Calculated properties

r²SCAN predicts that bulk GaN (P63mc) in which zirconium occupies 6.25% of the gallium positions (impurity density 2.7×10²¹ cm⁻³) (neutral dopants on a regular lattice, r2SCAN cell of the dopant-free crystal, SOC off) (remark: the same calculation in HSE06 missed its lab check; dopant states pin the Fermi level, so the carrier count is an estimate) has a computed change in the band gap on doping (between the host-like band edges) of 0.094 eV.
r²SCAN predicts that ZnSe (F-43m) with I replacing 3.12% of the Se atoms (6.9×10²⁰ cm⁻³) (neutral dopants on a regular lattice, r2SCAN cell of the dopant-free crystal, SOC off) (remark: the same calculation in HSE06 missed its lab check) has a computed change in the band gap on doping (between the host-like band edges) of 0.021 eV.
r²SCAN predicts that Cd-doped InAlP2 (P-4m2, 6.25% of Al sites substituted, 6.8×10²⁰ cm⁻³) (ordered-alloy model without spin-orbit coupling, periodic arrangement of neutral dopant atoms, undoped bulk r2SCAN cell dimensions) (remark: the same calculation in HSE06 missed its lab check) has a computed change in the band gap on doping (between the host-like band edges) of -0.011 eV.
r²SCAN gives Zn-doped GaAlAs2 (P-4m2, 6.25% of Ga sites substituted, 6.8×10²⁰ cm⁻³) (ordered-alloy model without spin-orbit coupling, periodic arrangement of neutral dopant atoms, undoped bulk r2SCAN cell dimensions) (remark: the same calculation in HSE06 missed its lab check) a computed change in the band gap on doping (between the host-like band edges) of -0.004 eV.
TASK on r2SCAN geometries gives N-doped Si3Ge (P-4m2, 1.04% of Si sites substituted, 3.8×10²⁰ cm⁻³) (ordered alloy, periodic array of neutral dopants, site next to 4 Si, undoped r2SCAN lattice, site symmetry m, no SOC) (remark: not checked against measurements; another form is close in energy, and other methods may prefer it; other states lie between the host-like edges) a computed change in the band gap on doping (between the host-like band edges) of 0.022 eV.
LAK on r2SCAN geometries predicts that bulk ZnO (P63mc) in which phosphorus occupies 2.78% of the zinc positions (impurity density 1.2×10²¹ cm⁻³) (periodic array of neutral dopants, undoped r2SCAN lattice, site symmetry m, no SOC) (remark: the same calculation in HSE06 missed its lab check; another form is close in energy, and other methods may prefer it) has a computed change in the band gap on doping (between the host-like band edges) of 0.247 eV.
LAK on r2SCAN geometries gives wurtzite CdSe (P63mc) with Br on 1.39% of the Se sites (2.4×10²⁰ cm⁻³) (periodic array of neutral dopants, at the undoped r2SCAN+rVV10 lattice, no spin-orbit coupling) (remark: the same calculation in HSE06 missed its lab check) a computed change in the band gap on doping (between the host-like band edges) of -0.007 eV.
LAK on r2SCAN geometries gives InGaZnO4 (R3m) with Lu on 6.25% of the In sites (7.7×10²⁰ cm⁻³) (crystal with Ga and Zn in separate layers, periodic array of neutral dopants, at the undoped r2SCAN lattice, no spin-orbit coupling) (remark: the same calculation in HSE06 missed its lab check) a computed change in the band gap on doping (between the host-like band edges) of 0.070 eV.
LAK on r2SCAN geometries predicts that cubic BN (F-43m) doped with O on 1.56% of the N sites (1.3×10²¹ cm⁻³) (neutral dopants on a regular lattice, r2SCAN cell of the dopant-free crystal, SOC off) (remark: the same calculation in HSE06 missed its lab check) has a computed change in the band gap on doping (between the host-like band edges) of -0.058 eV.
TASK on r2SCAN geometries gives BP:Sn (F-43m, [Sn] = 2.7×10²¹ cm⁻³, 6.25% of the B sublattice) (neutral dopants on a regular lattice, r2SCAN cell of the dopant-free crystal, SOC off) (remark: the same calculation in HSE06 missed its lab check) a computed change in the band gap on doping (between the host-like band edges) of -0.334 eV.
TASK on r2SCAN geometries gives MgZnO2 in space group Pmc2₁ with 3.12% Hf substitution on the Mg sublattice, 6.6×10²⁰ cm⁻³ (ordered-alloy model without spin-orbit coupling, periodic arrangement of neutral dopant atoms, undoped bulk r2SCAN cell dimensions) (remark: the same calculation in HSE06 missed its lab check) a computed change in the band gap on doping (between the host-like band edges) of -0.157 eV.
HSE06 on r2SCAN geometries predicts that InAs:Sn (F-43m, [Sn] = 1.1×10²¹ cm⁻³, 6.25% of the As sublattice) (periodic doping, neutral charge state, lattice vectors held at pristine r2SCAN+rVV10 values, SOC off) (remark: this method missed its lab check) has a computed change in the band gap on doping (between the host-like band edges) of -0.122 eV.